| Compound | Symmetry | System | Method | Remark | Result |
|---|---|---|---|---|---|
| (1 0 1)-oriented Sc5Zn4Al surface | P4/mmm | film thickness 13.0 Å | r2SCAN+rVV10 | - | electron work function 3.71 eV |
| (11-20)-oriented ordered InP0.25As0.25Sb0.5 surface | P3m1 | film thickness 8.8 Å | PBEsol | - | ionization potential 4.93 eV |
| ordered Cd0.6Zn0.4Se0.2Te0.5S0.3 | Pm | - | PBEsol | - | mixing enthalpy with respect to R3m Cd3Zn2SeTe4 and R3m Cd3Zn2SeS4 30.19 meV/atom |
| (1 0 0)-oriented Rb2AgAuH6 surface | I4/mmm | film thickness 11.7 Å | HISS | - | CBM depth below vacuum 1.78 eV |
| InAl5N3As3 | Cm | As-site Se (Se_As) (site 2 of 3), 1 out of 9 | r2SCAN | - | unit cell dimension a 13.27 Å; length of lattice vector b 3.623 Å; lattice constant c 8.632 Å; average distance from the dopant site to its 4 nearest neighbors 2.478 Å; ΔV_atom/V_atom 0.420 % |
| VNICl3 | - | Cl-site S (S_Cl) (site 3 of 3) in a sheet, doped with 16.7% sulfur | r2SCAN | doubtful | electron work function 6.71 eV |
| Rb2NaP | P63/mmc | neutral P vacancy (V_P), periodic cell with 32 atoms | HSE06 | doubtful | total magnetization of the cell 0.500 μ_B; largest on-site spin moment 0.008 μ_B |
| (1 0 0)-oriented PtNi6Zn2 surface | C2/m | film thickness 11.3 Å | HSE06 | - | density of states N(E) averaged over approximately EF ± 0.2 eV 0.242 states/eV per atom; spin polarization near the Fermi level -10.62 %; largest on-site spin moment 0.978 μ_B |
| (11-20)-oriented ordered LiBaP0.5Sb0.5 surface | P-6m2 | film thickness 4.7 Å | HSE06 | - | surface energy σ 0.51 J/m^2 |
| Pt5ZnAl2 | Cmmm | neutral Al on the Zn site (Al_Zn), 32-atom cell, μi = μi(pure element) | r2SCAN+rVV10 | - | energy of formation -1.07 eV |
| Ca4In8O15N | P1 | - | SOGGA11 | - | largest on-site spin moment 0.469 μ_B |
| ThOHCl | R-3m | neutral O vacancy (V_O), 32-atom cell, μi = μi(pure element) | HSE06+D3(BJ) | doubtful: it includes the strain energy of another functional's geometry | energy of formation 6.32 eV |